When an In atom (bonded to 6 O at 2.15 to 2.30 Å) in non-crystalline In₂O₃ (pristine structure from quench run 5) is calculated with DFT (r2SCAN) (remark: such values missed their lab check, which had only other elements; a learned potential made the glass), the C_Q (e²qQ/h) of ¹¹⁵In is -89 MHz and the quadrupolar asymmetry is 0.76.
We ran DFT (r2SCAN) on an In atom (bonded to 5 O at 2.04 to 2.27 Å) in amorphous In-Ga-O with In:Ga = 1:1 (pristine structure from quench run 5) (remark: such values missed their lab check, which had only other elements; a learned potential made the glass; the sign means little, as η is near 1) and found that its C_Q (e²qQ/h) of ¹¹⁵In is -100 MHz and its quadrupolar asymmetry is 0.99.
When an In atom (neighbours O at 2.10, 2.18, 2.23, 2.27 and 2.37 Å; H at 1.74 Å; nearest metal Zn at 3.14 Å; 1.74 Å from the defect) at interstitial H (charge -1; as H on metal; nearest metals In at 1.7 Å, In at 1.8 Å, In at 2.7 Å, Zn at 3.4 Å and Zn at 3.6 Å) in amorphous In-Zn-O with In:Zn = 5:1 is calculated with HSE06 on r2SCAN geometries (remark: such values missed their lab check, which had only other elements; a learned potential made the glass; usually not the lowest form at this charge), the C_Q (e²qQ/h) of ¹¹⁵In is -327 MHz and the quadrupolar asymmetry is 0.64.
We ran DFT (r2SCAN) on an In atom (bonded to 6 O; 2.69 Å from the defect) at interstitial H (charge -1; as a hydroxyl; nearest metals In at 2.4 Å, In at 2.7 Å, In at 2.7 Å, In at 2.8 Å and Zn at 2.8 Å) in amorphous In-Zn oxide (In:Zn = 2:1) (remark: such values missed their lab check, which had only other elements; a learned potential made the glass; the structure isn't a minimum in HSE06; it may ionize in a larger cell; metals trap two of the electrons, and in HSE06 such forms are almost never as stable as charge +1) and found that its C_Q (e²qQ/h) of ¹¹⁵In is -198 MHz and its quadrupolar asymmetry is 0.68.
We ran DFT (r2SCAN) on an In atom (bonded to 6 O; 2.86 Å from the defect) at interstitial H (charge -1; as a hydroxyl; nearest metals Ga at 2.4 Å, In at 2.5 Å, In at 2.6 Å, In at 2.6 Å and In at 2.9 Å) in amorphous In-Ga-O with In:Ga = 2:1 (remark: such values missed their lab check, which had only other elements; a learned potential made the glass; it may ionize in a larger cell; metals trap two of the electrons, and in HSE06 such forms are almost never as stable as charge +1) and found that its C_Q (e²qQ/h) of ¹¹⁵In is 197 MHz and its quadrupolar asymmetry is 0.35.
We ran HSE06 on r2SCAN geometries on an In atom (bonded to 6 O at 2.07 to 2.48 Å) in amorphous mixed oxide of indium, gallium and zinc in the atomic proportions 3:2:1 (pristine structure from quench run 5) (remark: such values missed their lab check, which had only other elements; a learned potential made the glass) and found that its C_Q (e²qQ/h) of ¹¹⁵In is 296 MHz.
We ran HSE06 on r2SCAN geometries on an In atom (bonded to 5 O; to 6 O without the defect; 2.45 Å from the defect) at an O vacancy holding one H (charge +1; as H on metal; the missing O was bonded to 4 In; nearest metals In at 2.1 Å, In at 2.1 Å, In at 2.5 Å, In at 2.9 Å and Zn at 3.7 Å) in amorphous mixed oxide of indium, gallium and zinc in the atomic proportions 10:1:1 (remark: such values missed their lab check, which had only other elements; a learned potential made the glass) and found that its C_Q (e²qQ/h) of ¹¹⁵In is 331 MHz.